Calculated properties

r²SCAN gives Y3Ni3Ir (R-3) a density of 8.09 g/cm3, an energy relative to competing phases of 153 meV per atom, an E$_{coh}$ per atom of 5.16 eV/atom and a total density of states (TDOS) at E$_{F}$ of 0.47 per eV per atom.